| Formula | Symmetry | Theory | Sizes of spin moments (with spin-orbit coupling, Eu) [μB] | Net spin moment (with spin-orbit coupling) [μB per formula unit] |
|---|---|---|---|---|
| hexagonal EuO9Si3Sn | P-6c2, no. 188 | r2SCAN | 6.79 | 6.97 |